First-principles data

hydroxylated monoclinic HfO2(-111), with 2.3 terminal OH and 2.3 bridging OH per nm², surface Hf atom (bonded to 6 O, and to O of the adsorbate; 1.9 Å below the adsorbate-free surface's top heavy atom; one of 2 alike) beside intact adsorbed CoCp(CO)2, coverage 0.76 per nm² by r²SCAN ΔSCF on r²SCAN+rVV10 geometries (remark: its lab check passed, but had no case like this; its calibration, in a metal, may not carry over; a bond of the surface opens; less sure, as electrons probably drifted into a level that the hole pulls down; less sure for a transition metal in a compound) => Hf 4f7/2 BE (vs. E_vac of the adsorbate-free surface, one-point calibration to experiment) 21.47 eV